We ran rev-vdW-DF2 on Mg₄GeSiO₈ [P3m1] (uniaxially strained by +1.6% along [0001]) and found that its calculated bandgap is 3.9 eV. When LiInSn₂O₆ [Pmm2] (ε_biax = -0.5% in the (001) plane) is calculated with DFT-PBEsol, the calculated Eg (direct) is 0.970 eV. When Fe2Co2PdNi [Cm] is calculated with DFT (LDA), the largest local magnetic moment (spin contribution) is 2.606 Bohr magnetons. When Ag₂YTe₂F [Cmmm] is calculated with MS2 (remark: doubtful: it includes the strain energy of another functional's geometry), the enthalpy of formation is -1.1 eV atom⁻¹.